First-principles data

r²SCAN predicts that Ru2Co3Ni5Ag6 (P1, #1) (remark: doubtful) has an energy of mixing from RuCo4Ag3 and RuNi4Ag3 in the Cm structure of -0.397 meV/atom.
optPBE-vdW predicts that Pd3In2As (Cmc2_1, #36) has a density of states within about 0.4 eV of the Fermi level of 0.440 states/eV per atom.
PBEsol gives the (110) surface of NbPt2 (Immm, #71) (d_slab = 4.6 Å) a calculated band gap of 0.00 eV.
BLYP predicts that Ca2H3Br (P-3m1, #164) (remark: doubtful: it includes the strain energy of another functional's geometry) has a formation energy of -1.09 eV per atom.
PBEsol gives a neutral gold-on-scandium antisite defect (AuSc) (14-fold site) in Sc4AuAg2In (R-3m, #166) (32 atoms per supercell, pure elements as reference) a formation energy of 0.20 eV.
PBEsol predicts that substitutional aluminum on the germanium site (AlGe) in Zr2Fe3Ge (P6_3/mmc, #194) (1 of 6 replaced) has a density of states within about 0.4 eV of the Fermi level of 0.671 states/eV per atom, a spin polarisation near the Fermi level of -6.94 %, a net spin moment of the cell of 23.12 μB and a largest spin moment on one atom of 1.597 μB.
HSE06 predicts that the (100) surface of Y8ZnAl2 (C2/m, #12) (d_slab = 8.8 Å) has a density of states within about 0.2 eV of the Fermi level of 0.549 states/eV per atom.
TM predicts that a neutral O interstitial in K3BiO4 (P-1) (32-atom cell, from the pure elements) (remark: doubtful: it includes the strain energy of another functional's geometry) has a formation energy of 0.27 eV.
LDA gives a freestanding sheet of ordered HfS1.5Te0.5 (Pm, #6) (1L nanosheet) (remark: doubtful) a work function of 5.21 eV.
r²SCAN gives a (010) film of Fe5Ni (about 15 Å thick ({110} on the underlying cubic axes), with Ru for the outermost Fe) (remark: doubtful: the result may owe much to the strain of another method's geometry) a density of states within about 0.2 eV of the Fermi level of 0.851 states/eV per atom, a spin polarisation near the Fermi level of -38.83 % and a largest spin moment on one atom of 2.701 μB.
r²SCAN predicts that a neutral Ti-on-Cu antisite in TiRhPdCu (Pmmm) (32-atom cell, from the pure elements) has a formation energy of 0.27 eV.
LDA predicts that a neutral vacancy on the germanium sublattice (VGe) in YRhAl4Ge2 (R-3m, #166) (32 atoms per supercell, pure elements as reference) (remark: doubtful: it includes the strain energy of another functional's geometry) has a formation energy of 2.33 eV.
PBEsol gives P substituting for Te (site 2 of 4) in Sb6S2Te7 (C2/m) (1 in 21) (remark: doubtful) a substitution energy of 0.82 eV.
SOGGA gives substitutional germanium on the arsenic site (GeAs) in YFe4As2 (P4_2/mnm, #136) (1 of 8 replaced) (remark: doubtful) a net spin moment of the cell of 35.3 μB.
LDA predicts that the neutral gallium self-interstitial (Ga_i) in InGa2PAs2 (P3m1, #156) (36 atoms per supercell, pure elements as reference) (remark: doubtful: it includes the strain energy of another functional's geometry) has a formation energy of 1.76 eV.
SG4 predicts that the (11-20) surface of Pb3SnS3Se (R3m, #160) (d_slab = 10.4 Å) (remark: doubtful: it includes the strain energy of another functional's geometry) has a surface energy of 0.40 J/m².